Simulation summary

Ba3La4O9 (R3); SevenNet-l3i5 (machine-learned potential); formation energy: -3.1 eV per atom
monoclinic MgCaSrTeO6 (Cm, monoclinic); PBEsol; elastic Debye temperature: 504.9 K